Simulation summary

β-silicon nitride, Mn_Si defect, charge -1, spin 2, about Cs symmetry, nucleus: Mn with 4 N at 1.85 to 1.93 Å, part of the defect and with the most spin
functional: DD-PBE0 on HSE06 geometries
spin density integrated over the atom's Voronoi cell: 3.650 electrons

silicon (Si), Hf_i defect, charge +2, spin 1, about C3v symmetry, nucleus: Si with 4 Si at 2.33 to 2.44 Å and 1 Hf at 2.56 Å, 2.56 Å from the atom with the most spin
functional: DD-PBE0 on HSE06 geometries
remark: the ground state is unsure
spin density integrated over the atom's Voronoi cell: 0.076 electrons